Simulation summary

[HISS] VRu3 in P63/mmc, #194, (0001) surface plane, 8.4 Å thick layer (remark: doubtful: it includes the strain energy of another functional's geometry): surface formation energy = 2.3 J m⁻²
[LDA] L12 Ni3Ge in Pm-3m, #221, (111) surface plane, 10.2 Å thick layer (remark: doubtful: it includes the strain energy of another functional's geometry): surface formation energy = 2.1 J m⁻²
[PBEsol] Zr2Ag3 in I4/mmm, #139, (110) surface plane, 7.1 Å thick layer: surface formation energy = 1.6 J m⁻²
[r2SCAN] Li3Ba2NbN4 in C2/c, #15, (001) surface plane, 14.3 Å thick layer: surface formation energy = 0.9 J m⁻²
[LDA] TiCoNiZn in F-43m, #216, (110) surface plane, 10.2 Å thick layer (remark: doubtful: it includes the strain energy of another functional's geometry): surface formation energy = 2.2 J m⁻²
[PBEsol] Ti2NbCo3 in Imma, #74, (001) surface plane, 5.9 Å thick layer: surface formation energy = 2.5 J m⁻²
[r2SCAN] NiAuSn6 in R-3, (11-20) surface, 12.7 Å film: surface formation energy = 0.5 J m⁻²
[PBEsol] CaSn4Se6 in Cmm2, (010) surface, 8.8 Å film: surface formation energy = 0.2 J m⁻²